PBEsol ΔSCF on r²SCAN+rVV10 geometries run on bare monoclinic HfO2(-111), Cl atom (bonded to Ta, and to Hf of the surface; one of 2 alike) of intact adsorbed TaCl5, coverage 0.76 per nm² (remark: its lab check passed, but had no case like this) finished: binding energy Eb of the chlorine 2p3/2 level with respect to the vacuum level of the surface without adsorbates (calibrated to one measured line) = 203.99 eV